Computed values

Crystal; Symmetry; System; Theory; Result; measured
Hf2PdIn; P4/mmm; -; DFT-PBEsol; "DOS within ~0.2 eV of EF 0.758 states/eV per atom; Fermi-surface average of vF 3.938 10⁵ m/s; G_Hill 48.31 GPa; Young's modulus (Voigt–Reuss–Hill average) 128.6 GPa; second-order elastic constant C11 165.5 GPa; second-order elastic constant C12 95.36 GPa"; -
tetragonal NiIrMo2; I4/mmm; -; HISS+SOC; "DOS within ~0.2 eV of EF 0.427 states/eV per atom; Fermi-surface average of vF 5.334 10⁵ m/s"; -
orthorhombic NbRbSe3; Cmc2_1; lattice parameters set to RbNbS3 values; BLYP; DOS within ~0.2 eV of EF 0.240 states/eV per atom; -
orthorhombic Al3CuRu2; Cmmm; -; WC; DOS within ~0.2 eV of EF 0.320 states/eV per atom; -
orthorhombic BiZnCl; Cmcm; -; DFT-PBEsol; DOS within ~0.2 eV of EF 0.029 states/eV per atom; -
FeIr2Rh; I-4m2; at 4 GPa; DFT-r2SCAN; "DOS within ~0.2 eV of EF 0.696 states/eV per atom; Fermi-surface average of vF 4.052 10⁵ m/s; near-EF spin polarization 7.62 %; largest on-site spin moment 3.232 Bohr magnetons"; -
cubic AlZnRhIr; F-43m; (110) in-plane biaxial strain of -0.8%; OFR2; "DOS within ~0.2 eV of EF 0.248 states/eV per atom; Fermi-surface average of vF 9.157 10⁵ m/s; strain-induced change in total energy 2.561 meV/atom; direction-averaged in-plane stress σip (positive for tension) -3.579 GPa"; -
Ti2Au3Ag; P4mm; -; DFT-HSE06; "DOS within ~0.2 eV of EF 0.312 states/eV per atom; near-EF spin polarization 36.43 %; largest on-site spin moment 0.637 Bohr magnetons"; -
orthorhombic CoZrMg; Cmcm; -; vdW-DF3-opt1; DOS within ~0.2 eV of EF 0.683 states/eV per atom; -
tetragonal ordered Hf0.5Ti1.5Cu; P4mm; -; DFT-PBEsol; "DOS within ~0.2 eV of EF 0.588 states/eV per atom; G_Hill 59.23 GPa; Young's modulus (Voigt–Reuss–Hill average) 155.0 GPa; second-order elastic constant C11 210.8 GPa; second-order elastic constant C12 81.07 GPa; second-order elastic constant C13 113.6 GPa"; -
L10 manganese aluminum; -; -1% uniaxial strain parallel to [100]; BEEF-vdW; "DOS within ~0.2 eV of EF 0.545 states/eV per atom; Fermi-surface average of vF 4.680 10⁵ m/s; near-EF spin polarization -39.42 %; largest on-site spin moment 2.390 Bohr magnetons; strain-induced change in total energy 0.811 meV/atom; longitudinal stress in uniaxial tension (+) or compression (−) -2.196 GPa"; unstrained MnAl (τ, P4/mmm): ordered moment = 1.94 μB (for Mn)
rhombohedral dititanium carbide; R-3m; -; DFT (LDA); "DOS within ~0.2 eV of EF 0.601 states/eV per atom; Fermi-surface average of vF 3.042 10⁵ m/s"; -
orthorhombic yttrium hypocarbide; Cmcm; -; WC; DOS within ~0.2 eV of EF 0.929 states/eV per atom; -
orthorhombic Pt2Ta; Cmcm; -; DFT-HSE06; DOS within ~0.2 eV of EF 0.291 states/eV per atom; -
tetragonal PdZnSrGe2; I-4m2; lattice parameters set to SrMgPdGe2 values; BLYP; DOS within ~0.2 eV of EF 0.419 states/eV per atom; -
tetragonal Au2SrP; I-4m2; -; optB88-vdW; "DOS within ~0.2 eV of EF 0.496 states/eV per atom; Fermi-surface average of vF 3.832 10⁵ m/s"; -
NiV; Pm-3m; on the lattice of MoV; optB88-vdW+SOC; "DOS within ~0.2 eV of EF 1.651 states/eV per atom; largest on-site spin moment 1.417 Bohr magnetons; magnitude of the largest atomic orbital magnetic moment 0.022 Bohr magnetons"; -
Lu5In; P4/mmm; -; DFT-r2SCAN; "DOS within ~0.2 eV of EF 1.207 states/eV per atom; G_Hill 25.40 GPa; Young's modulus (Voigt–Reuss–Hill average) 65.04 GPa; second-order elastic constant C11 84.61 GPa; second-order elastic constant C12 21.89 GPa; second-order elastic constant C13 41.69 GPa"; -
trigonal InGa3N3As; P3m1; -; r2SCAN+SOC; DOS within ~0.2 eV of EF 0.123 states/eV per atom; -
orthorhombic Si2Ge3C; Imm2; +1% biaxial strain parallel to (001), zero out-of-plane strain; MS-B86bl; "DOS within ~0.2 eV of EF 0.024 states/eV per atom; strain-induced change in total energy 2.674 meV/atom; direction-averaged in-plane stress σip (positive for tension) 2.336 GPa"; -
ThCr2Si2-type Ru2BaAs2; I4/mmm; -; DFT-PBEsol; "DOS within ~0.2 eV of EF 0.347 states/eV per atom; Drude ħω_p (rms average over x, y and z) 3.021 eV; ħω_p,ab 3.199 eV; c-axis unscreened plasma energy 2.630 eV; direction-averaged resistivity scaling figure of merit (ρ0λ) 26.25 10⁻¹⁶ Ω m²; basal-plane ρλ 24.35 10⁻¹⁶ Ω m²"; -
hexagonal NiYP; P6_3/mmc; -; mBEEF; DOS within ~0.2 eV of EF 0.470 states/eV per atom; -
cubic GaIrLi2; F-43m; -; HISS; "DOS within ~0.2 eV of EF 0.237 states/eV per atom; Fermi-surface average of vF 10.23 10⁵ m/s"; -
rhombohedral Al3RuHf2; R-3m; -; DFT-PBEsol; "DOS within ~0.2 eV of EF 0.812 states/eV per atom; G_Hill 88.63 GPa; Young's modulus (Voigt–Reuss–Hill average) 222.8 GPa; second-order elastic constant C11 257.3 GPa; second-order elastic constant C12 98.99 GPa; second-order elastic constant C13 93.90 GPa"; -